First-principles data

When neutral O at an interstitial site in L10 NiFe (P4/mmm) (32-atom cell, Ni-rich growth conditions) is calculated with DFT-r2SCAN (remark: doubtful: it includes the strain energy of another functional's geometry), the formation energy is 0.61 eV. When a neutral vacancy on the Au sublattice (site 3 of 4) in intermetallic Au₇Cu (C2/m) (24-atom cell, Au-rich growth conditions) is calculated with DFT (LDA) (remark: doubtful: it includes the strain energy of another functional's geometry), the formation energy is 1.83 eV. We ran LAK on a neutral vacancy on the Sn sublattice (next to 6 S) in Sn₂S₃Te (P3m1) (24-atom supercell, referenced to the pure elements) (remark: doubtful: it includes the strain energy of another functional's geometry) and found that its formation energy is 2.68 eV. When a neutral Zr-on-Hf antisite in hafnium zirconium selenide (Hf₂ZrSe₆) (C2/m) (27-atom supercell, referenced to the pure elements) is calculated with r2SCAN+rVV10 (remark: doubtful: it includes the strain energy of another functional's geometry), the formation energy is -0.05 eV. We ran DFT-PBE on a neutral Si self-interstitial in Ga₂SiO₅ (Pnma) (32-atom supercell, referenced to the pure elements) and found that its formation energy is 4.20 eV. When a neutral Ca vacancy (next to 4 Ca and 12 Mg) in SrCa3Mg8 (P3m1) (36-atom cell, from the pure elements) is calculated with DFT-PBEsol, the formation energy is 1.75 eV. We ran PET-MAD-S 1.6 (machine-learned potential) on a neutral As-on-Ta antisite (next to 2 As and 4 P) in Ta₂AsP (Imm2) (36-atom supercell, referenced to the pure elements) and found that its formation energy is 3.37 eV. When a neutral Ge vacancy (site 2 of 5) in SiGe7 (Pmm2) (32-atom cell, Si-rich) is calculated with rVV10 (remark: doubtful: it includes the strain energy of another functional's geometry), the formation energy is 2.11 eV. We ran AM05 on a neutral vanadium-on-Nb antisite in tantalum niobium vanadium oxide (TaNb₂VO₁₀) (P4̄) (28-atom supercell, referenced to the pure elements) (remark: doubtful: it includes the strain energy of another functional's geometry) and found that its formation energy is 1.81 eV. We ran DFT-PBE on a neutral Mg vacancy in MgCdSe2 (I-42d) (32-atom cell, from the pure elements) (remark: doubtful: it includes the strain energy of another functional's geometry) and found that its formation energy is 4.67 eV. When a neutral vacancy on the Sb sublattice (site 2 of 3) in BiSb₃SeTe₅ (Cm) (30-atom supercell, referenced to the pure elements) is calculated with PET-MAD-S 1.6+D3(BJ) (machine-learned potential), the formation energy is 1.83 eV. We ran DFT-r2SCAN on a neutral Pt-on-Si antisite (next to 2 Pt, 3 Si, 1 Ti and 4 Zr) in zirconium titanium platinum silicide (Zr₂TiPtSi₄) (Pm) (32-atom supercell, referenced to the pure elements) and found that its formation energy is -0.89 eV. When a neutral N interstitial in Ta2NbN3 (P-62c) (36-atom cell, from the pure elements) is calculated with MACE-MPA-0 (machine-learned potential), the formation energy is 0.16 eV. We ran MS2 on a neutral Sc vacancy in AgScS2 (R3m) (28-atom cell, from the pure elements) (remark: doubtful: it includes the strain energy of another functional's geometry) and found that its formation energy is 8.13 eV. When a neutral vacancy on the O sublattice (next to 2 Ag and 2 Li) in lithium silver oxide (LiAgO) (P4̄2m) (24-atom supercell, referenced to the pure elements) is calculated with DFT-r2SCAN (remark: doubtful: it includes the strain energy of another functional's geometry), the formation energy is 2.89 eV. We ran PET-OMat-S (machine-learned potential) on a neutral vacancy on the Sn sublattice (site 2 of 2) in intermetallic AgCu₅Sn₂ (Pmm2) (32-atom supercell, referenced to the pure elements) and found that its formation energy is 1.49 eV.